PBE gives BaSrHfTiO6 [I-4, no. 82] an electron band mass of 0.70 m_e.

PBE predicts that Al6As2PSb3 [P31m, no. 157] (remark: doubtful: the gap is so narrow that the bands may be inverted) has an electron band mass of 0.11 m_e.

PBE predicts that BeSnP2 [I-42d] has an electron band mass of 0.33 m_e.

SCAN predicts that ScAlSb2 [R3m, no. 160] has an electron band mass of 0.65 m_e.

PBE+D3 predicts that CdHgZnS3 [Cm, no. 8] has an electron band mass of 0.10 m_e.

PBE gives Ga3Al2As4Sb [Imm2, no. 44] an electron band mass of 0.04 m_e.

PBE gives GaSc3B2N6 [Cm, no. 8] (remark: doubtful) an electron band mass of 0.85 m_e.

r2SCAN gives Ga3AlSbPAs2 [Pm, no. 6] an electron band mass of 0.17 m_e.

r2SCAN+rVV10 gives a nanosheet of Sn2PtS3Se3 [Cm, no. 8] (number of layers: 1) an electron band mass of 0.99 m_e.

PBE+D3(BJ) gives a sheet of ZrSn2S6 [C2/m] (2 layers) an electron band mass of 1.24 m_e.

PBEsol gives Ge2Sn3SiN8 [C2, no. 5] an electron band mass of 0.16 m_e.

PBEsol gives SnSi2S3O3 [P1, no. 1] an electron band mass of 0.46 m_e.

PBE gives InAl3O6 [Cm, no. 8] an electron band mass of 0.36 m_e.

rVV10 predicts that a nanosheet of rucklidgeite (PbBi2Te4) [R-3m, no. 166] (2 ML) has an electron band mass of 0.09 m_e.

revTPSS predicts that a nanosheet of gold(I) bromide [P42/ncm, no. 138] (3 ML) has an electron band mass of 0.68 m_e.

r2SCAN+D3(BJ) gives a nanosheet of yttrium chloride [C2/m, no. 12] (number of layers: 1) an electron band mass of 1.69 m_e.

PBEsol predicts that BaSrZrSnO6 [Pmmm, no. 47] has an electron band mass of 0.40 m_e.

PBEsol predicts that SnSiO4 [Pc] has an electron band mass of 0.60 m_e.

LDA gives CuAgAl2S2Se2 [P1, no. 1] an electron band mass of 0.17 m_e.

PBEsol gives MgSiO3 [C2/m] an electron band mass of 0.42 m_e.

rev-vdW-DF2 predicts that MoSeTe [P63mc, no. 186] has an electron band mass of 0.54 m_e.

r2SCAN predicts that Ga3AlInAsSb4 [Cm] has an electron band mass of 0.04 m_e.

PBE gives Mg3Zn2O5 [C2/m, no. 12] an electron band mass of 0.28 m_e.

PBE+U predicts that Mg2CdZnO4 [P4/mmm] (remark: doubtful: the gap is so narrow that the bands may be inverted) has an electron band mass of 0.20 m_e.